At the DFT-r2SCAN level, a Zn atom (bonded to 4 O; 3.65 Å from the defect) at an O vacancy holding two H (charge 0; as two H on metals; the missing O was bonded to 1 In, 1 Ga and 1 Zn; nearest metals Zn at 1.5 Å, Ga at 2.0 Å, In at 2.2 Å, Ga at 2.8 Å and Zn at 3.7 Å) in amorphous phase of In-Ga-Zn-O with 2:1:1 cation stoichiometry (remark: such values missed their lab check; a learned potential made the glass) shows a quadrupole coupling C_Q of ⁶⁷Zn of -37.1 MHz and a field-gradient asymmetry η of 0.57.
According to LAK on r2SCAN geometries, a Zn atom (bonded to 4 O; to 5 O without the defect; 2.22 Å from the defect) at an O vacancy holding one H (charge +1; as H on metal; the missing O was bonded to 1 In and 3 Zn; nearest metals In at 2.0 Å, Zn at 2.1 Å, Zn at 2.2 Å, Zn at 2.7 Å and Zn at 3.2 Å) in amorphous phase of In-Ga-Zn-O with 3:1:1 cation stoichiometry (remark: such values missed their lab check; a learned potential made the glass) has a quadrupole coupling C_Q of ⁶⁷Zn of 27.9 MHz.
At the DFT-r2SCAN level, a Zn atom (neighbours O at 1.96, 1.99, 2.03 and 2.05 Å; nearest metal In at 3.16 Å; 2.34 Å from the defect) at an O vacancy (charge +2; the missing O was bonded to 2 In and 2 Zn; nearest metals Zn at 2.3 Å, In at 2.5 Å, Zn at 3.1 Å, Ga at 3.3 Å and In at 3.3 Å) in low-density amorphous InGaZnO<sub>4</sub> (5.24 g/cm³) (remark: such values missed their lab check; a learned potential made the glass) shows a quadrupole coupling C_Q of ⁶⁷Zn of 50.3 MHz and a field-gradient asymmetry η of 0.03.
According to DFT-r2SCAN, a Zn atom (bonded to 4 O; 3.15 Å from the defect) at an O vacancy (charge +2; the missing O was bonded to 1 In and 2 Zn; nearest metals In at 2.3 Å, Zn at 2.6 Å, Zn at 2.9 Å, Zn at 2.9 Å and Zn at 3.1 Å) in amorphous In-Ga-Zn oxide (In:Ga:Zn = 1:3:6) (remark: such values missed their lab check; a learned potential made the glass) has a quadrupole coupling C_Q of ⁶⁷Zn of 19.3 MHz and a field-gradient asymmetry η of 0.69.
At the DFT-r2SCAN level, a Zn atom (with a share of the trapped electrons; neighbours O at 1.98, 2.00 and 2.07 Å; nearest metal Ga at 2.35 Å; 5.37 Å from the defect) at an O vacancy holding one H (charge -1; as H on metal; the missing O was bonded to 2 Ga and 1 Zn; nearest metals Zn at 1.6 Å, Ga at 1.8 Å, Zn at 3.0 Å, Ga at 3.2 Å and Zn at 3.3 Å) in amorphous gallium zinc oxide with an atomic Ga:Zn ratio of 1:2 (remark: such values missed their lab check; a learned potential made the glass; metals trap two of the electrons, and in HSE06 such forms are almost never as stable as charge +1; the sign means little, as η is near 1) shows a quadrupole coupling C_Q of ⁶⁷Zn of -18.9 MHz and a field-gradient asymmetry η of 0.99.
At the LAK on r2SCAN geometries level, a Zn atom (bonded to 4 O; to 5 O without the defect; 2.70 Å from the defect) at an O vacancy (charge +2; the missing O was bonded to 1 In and 3 Zn; nearest metals In at 1.6 Å, Zn at 2.5 Å, Zn at 2.5 Å, Zn at 2.7 Å and Ga at 3.0 Å) in amorphous phase of In-Ga-Zn-O with 1:1:4 cation stoichiometry (remark: such values missed their lab check; a learned potential made the glass) shows a quadrupole coupling C_Q of ⁶⁷Zn of 24.4 MHz.
At the HSE06 on r2SCAN geometries level, a Zn atom (neighbours O at 1.95, 1.97 and 2.07 Å; H at 1.71 Å; nearest metal Zn at 2.94 Å; 1.71 Å from the defect) at an O vacancy holding two H (charge 0; as two H on metals; the missing O was bonded to 3 In and 1 Zn; nearest metals In at 2.1 Å, Zn at 2.1 Å, In at 2.2 Å, In at 2.6 Å and Zn at 2.9 Å) in amorphous indium zinc oxide with an atomic In:Zn ratio of 1:3 (remark: such values missed their lab check; a learned potential made the glass; the sign means little, as η is near 1) shows a quadrupole coupling C_Q of ⁶⁷Zn of -21.7 MHz and a field-gradient asymmetry η of 0.87.
At the HSE06 on r2SCAN geometries level, a Zn atom (bonded to 3 O; to 4 O without the defect; 1.69 Å from the defect) at an O vacancy (charge 0; the missing O was bonded to 1 In and 3 Zn; nearest metals In at 1.7 Å, Zn at 1.7 Å, Zn at 1.7 Å, Zn at 2.6 Å and Zn at 3.3 Å) in amorphous indium zinc oxide with an atomic In:Zn ratio of 1:1 (remark: such values missed their lab check; a learned potential made the glass) shows a quadrupole coupling C_Q of ⁶⁷Zn of -22.2 MHz.
According to HSE06 on r2SCAN geometries, a Zn atom (bonded to 5 O; 3.53 Å from the defect) at interstitial H (charge -1; as a hydroxyl; nearest metals In at 2.5 Å, In at 2.6 Å, Zn at 2.6 Å, Zn at 2.7 Å and In at 2.9 Å) in amorphous phase of In-Ga-Zn-O with 5:1:6 cation stoichiometry (remark: such values missed their lab check; a learned potential made the glass; it may ionize in a larger cell; metals trap two of the electrons, and in HSE06 such forms are almost never as stable as charge +1; includes a lasting rearrangement of the glass) has a quadrupole coupling C_Q of ⁶⁷Zn of 15.5 MHz.
According to HSE06 on r2SCAN geometries, a Zn atom (bonded to 4 O; 2.60 Å from the defect) at interstitial H (charge -1; as H on metal; nearest metals Zn at 1.7 Å, Ga at 1.9 Å, Zn at 2.6 Å, Ga at 2.9 Å and In at 3.0 Å) in amorphous phase of In-Ga-Zn-O with 1:2:1 cation stoichiometry (remark: such values missed their lab check; a learned potential made the glass; usually not the lowest form at this charge; includes a lasting rearrangement of the glass) has a quadrupole coupling C_Q of ⁶⁷Zn of 22.7 MHz.
At the LAK on r2SCAN geometries level, a Zn atom (bonded to 4 O; 3.15 Å from the defect) at interstitial H (charge +1; as a hydroxyl; nearest metals Zn at 2.3 Å, Zn at 2.4 Å, Zn at 2.5 Å, Zn at 2.7 Å and Zn at 2.7 Å) in amorphous gallium zinc oxide with an atomic Ga:Zn ratio of 1:5 (remark: such values missed their lab check; a learned potential made the glass; includes a lasting rearrangement of the glass) shows a quadrupole coupling C_Q of ⁶⁷Zn of 15.7 MHz.
According to DFT-r2SCAN, a Zn atom (bonded to 4 O and 1 H; to 5 O without the defect; 2.03 Å from the defect) at an O vacancy holding two H (charge 0; as two H on metals; the missing O was bonded to 2 In and 1 Zn; nearest metals In at 2.0 Å, Zn at 2.3 Å, In at 2.4 Å, Ga at 2.8 Å and Ga at 3.4 Å) in amorphous phase of In-Ga-Zn-O with 3:2:1 cation stoichiometry (remark: such values missed their lab check; a learned potential made the glass) has a quadrupole coupling C_Q of ⁶⁷Zn of 23.6 MHz and a field-gradient asymmetry η of 0.76.
According to HSE06 on r2SCAN geometries, a Zn atom (neighbours O at 1.82, 1.84 and 1.99 Å; nearest metal Ga at 2.78 Å; 2.66 Å from the defect) at an O vacancy (charge +2; the missing O was bonded to 1 Ga and 2 Zn; nearest metals Zn at 2.4 Å, Ga at 2.5 Å, Zn at 2.7 Å, Zn at 3.0 Å and Zn at 3.4 Å) in amorphous phase of In-Ga-Zn-O with 5:1:3 cation stoichiometry (remark: such values missed their lab check; a learned potential made the glass; includes a lasting rearrangement of the glass) has a quadrupole coupling C_Q of ⁶⁷Zn of 50.7 MHz and a field-gradient asymmetry η of 0.88.
According to LAK on r2SCAN geometries, a Zn atom (bonded to 4 O; 3.11 Å from the defect) at an O vacancy (charge 0; the missing O was bonded to 3 Ga; nearest metals Ga at 1.6 Å, Ga at 1.7 Å, Ga at 2.4 Å, Ga at 2.8 Å and Zn at 3.1 Å) in amorphous gallium zinc oxide with an atomic Ga:Zn ratio of 2:1 (remark: such values missed their lab check; a learned potential made the glass; includes a lasting rearrangement of the glass) has a quadrupole coupling C_Q of ⁶⁷Zn of -19.9 MHz.
According to HSE06 on r2SCAN geometries, a Zn atom (bonded to 4 O; 3.40 Å from the defect) at interstitial H (charge -1; as a hydroxyl; nearest metals Ga at 2.4 Å, Zn at 2.4 Å, Ga at 2.7 Å, Ga at 2.8 Å and Ga at 2.8 Å) in amorphous Ga-Zn oxide (Ga:Zn = 1:1) (remark: such values missed their lab check; a learned potential made the glass; metals trap two of the electrons, and in HSE06 such forms are almost never as stable as charge +1; includes a lasting rearrangement of the glass) has a quadrupole coupling C_Q of ⁶⁷Zn of 15.1 MHz.
At the DFT-r2SCAN level, a Zn atom (bonded to 4 O; 3.55 Å from the defect) at an O vacancy holding one H (charge +1; as H on metal; the missing O was bonded to 4 In and 1 Zn; nearest metals Zn at 1.9 Å, In at 2.4 Å, In at 2.6 Å, In at 2.8 Å and In at 2.8 Å) in amorphous indium zinc oxide with an atomic In:Zn ratio of 5:1 (remark: such values missed their lab check; a learned potential made the glass) shows a quadrupole coupling C_Q of ⁶⁷Zn of 17.6 MHz and a field-gradient asymmetry η of 0.55.
According to DFT-r2SCAN, a Zn atom (bonded to 4 O at 1.87 to 2.04 Å) in amorphous phase of In-Ga-Zn-O with 3:1:2 cation stoichiometry (defect-free, melt-quenched sample 5) (remark: such values missed their lab check; a learned potential made the glass) has a quadrupole coupling C_Q of ⁶⁷Zn of 24.0 MHz and a field-gradient asymmetry η of 0.62.
According to LAK on r2SCAN geometries, a Zn atom (bonded to 4 O at 1.89 to 2.06 Å) in amorphous In-Ga-Zn oxide (In:Ga:Zn = 4:2:3) (defect-free, quenched sample 1) (remark: such values missed their lab check; a learned potential made the glass) has a quadrupole coupling C_Q of ⁶⁷Zn of 24.6 MHz.
At the LAK on r2SCAN geometries level, a Zn atom (bonded to 5 O; 3.52 Å from the defect) at interstitial H (charge -1; as H on metal; nearest metals Zn at 1.7 Å, In at 2.1 Å, Zn at 2.3 Å, Ga at 2.6 Å and In at 3.2 Å) in amorphous phase of In-Ga-Zn-O with 1:1:2 cation stoichiometry (remark: such values missed their lab check; a learned potential made the glass; usually not the lowest form at this charge) shows a quadrupole coupling C_Q of ⁶⁷Zn of 33.0 MHz.
At the HSE06 on r2SCAN geometries level, a Zn atom (bonded to 3 O and 2 H; to 4 O without the defect; 1.79 Å from the defect) at an O vacancy holding two H (charge 0; as two H on metals; the missing O was bonded to 2 Ga and 2 Zn; nearest metals Zn at 1.8 Å, Ga at 2.0 Å, Ga at 2.1 Å, Zn at 2.3 Å and Ga at 3.3 Å) in amorphous Ga-Zn oxide (Ga:Zn = 5:1) (remark: such values missed their lab check; a learned potential made the glass) shows a quadrupole coupling C_Q of ⁶⁷Zn of 31.3 MHz.
At the r2SCAN with semicore states level, a Zn atom (bonded to 4 O at 1.85 to 2.05 Å) in amorphous phase of In-Ga-Zn-O with 1:3:2 cation stoichiometry (defect-free, melt-quenched sample 1) (remark: such values missed their lab check; a learned potential made the glass) shows a quadrupole coupling C_Q of ⁶⁷Zn of -28.8 MHz.
At the LAK on r2SCAN geometries level, a Zn atom (bonded to 3 O and 1 H; to 4 O without the defect; 2.18 Å from the defect) at an O vacancy holding one H (charge +1; as H on metal; the missing O was bonded to 3 In and 1 Zn; nearest metals In at 2.0 Å, In at 2.2 Å, Zn at 2.3 Å, In at 2.4 Å and Zn at 3.2 Å) in amorphous phase of In-Ga-Zn-O with 4:1:1 cation stoichiometry (remark: such values missed their lab check; a learned potential made the glass) shows a quadrupole coupling C_Q of ⁶⁷Zn of 38.3 MHz.
At the HSE06 on r2SCAN geometries level, a Zn atom (bonded to 4 O; 3.51 Å from the defect) at an O vacancy (charge 0; the missing O was bonded to 2 In and 2 Zn; nearest metals Zn at 1.6 Å, Zn at 1.7 Å, In at 1.9 Å, In at 2.6 Å and Ga at 3.4 Å) in amorphous phase of In-Ga-Zn-O with 2:1:2 cation stoichiometry (remark: such values missed their lab check; a learned potential made the glass) shows a quadrupole coupling C_Q of ⁶⁷Zn of 17.7 MHz.
At the LAK on r2SCAN geometries level, a Zn atom (bonded to 4 O; to 5 O without the defect; 2.55 Å from the defect) at an O vacancy (charge +2; the missing O was bonded to 3 In and 2 Zn; nearest metals In at 2.5 Å, In at 2.5 Å, Zn at 2.5 Å, In at 2.6 Å and Zn at 2.7 Å) in amorphous indium zinc oxide with an atomic In:Zn ratio of 1:5 (remark: such values missed their lab check; a learned potential made the glass) shows a quadrupole coupling C_Q of ⁶⁷Zn of 15.7 MHz.
At the DFT-r2SCAN level, a Zn atom (bonded to 4 O at 1.94 to 2.08 Å) in amorphous In-Ga-Zn oxide (In:Ga:Zn = 1:4:1) (defect-free, quenched sample 2) (remark: such values missed their lab check; a learned potential made the glass) shows a quadrupole coupling C_Q of ⁶⁷Zn of 17.9 MHz and a field-gradient asymmetry η of 0.85.